Computed values

Within r2SCAN, Be2SnPbPAs3 (space group P1) is found to have a volume per atom of 22 Å³/atom. Within LDA, GaScZn$_2$ (space group P4/mmm) (remark: doubtful: it includes the strain energy of another functional's geometry) is found to have an enthalpy of formation of -0.4 eV atom⁻¹. Within r2SCAN, CGe$_3$Si$_9$Sn (space group Cm) is found to have a mean interatomic distance between germanium and its 4 nearest neighbouring atoms of 2.408 Å and a mean interatomic distance between tin and its 4 nearest neighbouring atoms of 2.542 Å. Within rMS-RPBEl, a (010)-oriented surface of MgSe$_4$V$_2$ (space group C2/m) (5.1-Å-thick slab) is found to have a net spin moment of 0.2 Bohr magnetons per atom. Within r2SCAN, PdS$_2$Y$_4$ (space group Cmcm) is found to have an electronic DOS in a window of about ±0.4 eV centered on the Fermi energy of 0.584 states/eV per atom. Within PBEsol+DMFT, a neutral Au vacancy in Fe2RhAu (space group P4/mmm) (32-atom cell) is found to have a max. long-lived d moment (PM state) of 2.632 Bohr magnetons and a maximum instantaneous local moment of a d shell of 2.837 Bohr magnetons. Within HSE06, Ge$_2$La$_2$Pd$_5$ (space group P4/mmm) is found to have an electronic DOS in a window of about ±0.4 eV centered on the Fermi energy of 0.375 states/eV per atom. A (010)-oriented surface of Br$_2$ClRb (space group Cm) (12.8-Å-thick slab) was studied in PBEsol, where its mean NN distance equals 2.664 Å and its minimum nearest-neighbour distance equals 2.416 Å. Within PBEsol, Ta substituting for Mo in SrMoO4 (space group P21/c) (1 in 4) is found to have a substitution energy E$_{sub}$ of 0.6 eV. A Sb-for-Te substitution in HNa$_3$Te (space group P6$_3$/mmc) (sublattice concentration 1/6) was studied in HSE06 (remark: doubtful: it includes the strain energy of another functional's geometry), where its substitution energy E$_{sub}$ equals 2.6 eV. Within r2SCAN, a N-for-O substitution (6-fold site) in ClLaNb$_2$O$_7$Rb$_2$ (space group P4/mmm) (dopant: N, 7.14%) is found to have a total magnetization of the cell of 1 Bohr magnetons. Within PBEsol, Ca$_8$In$_2$Pt (space group C2/m) is found to have an enthalpy of formation of -0.4 eV atom⁻¹.